r²SCAN predicts that monoclinic ordered W₀.₇₅Mo₀.₂₅ [Cm] has a density of electronic states at εF of 0.39 per eV per atom.
r2SCAN+rVV10 predicts that orthorhombic Cr₂Te₂ICl [Pmm2] has a bulk resistivity times mean free path along the axis where the product is largest of 838 ×10⁻¹⁶ Ω m² and a transport spin polarisation of -1 %.
r²SCAN predicts that tetragonal Zn₂ScCa [P4/mmm] has an unscreened free-electron (Drude) plasma energy of 4.50 eV, a lowest principal unscreened plasma frequency of 3.91 eV, a lowest plasmon energy ħω_pl of 12.58 eV, a solar absorptance αs (opaque) of 43 %, a light transmittance τv of a 10 nm layer of 33 % and a spectral width of the indefinite-permittivity range of 0.00 eV.
r²SCAN gives monoclinic Au₄YLa [C2/m] a small-sphere absorption in water over the 400–700 nm range of 20 μm²/μm³ and a small-sphere absorption in water over the 700–1350 nm range of 7.3 μm²/μm³.